DFT results

compound; space group; system; observed; theory; remark; result
CrFeLaO4; R3m, rhombohedral; -; -; PET-OMat-S (machine-learned potential); -; bulk modulus B_0 128 GPa
NbHf4N5; I4/mmm, tetragonal; -; -; vdW-DF; -; cell volume per atom 12 Å³ per atom
MnCrO4; Cmmm, orthorhombic; external pressure of 5 GPa; Mn0.5Cr0.5O2 (alloy, orthorhombically distorted rutile, CaCl2 type, Pnnm) at ambient pressure: saturation moment per atom 0.107 μB; DFT (LDA); -; net magnetic moment μ 0.1 μ_B/atom
InCo2Ge; Fm-3m, cubic; -; -; DFT-PBEsol; without LO-TO splitting; highest-frequency Γ mode without LO–TO splitting 215 cm-1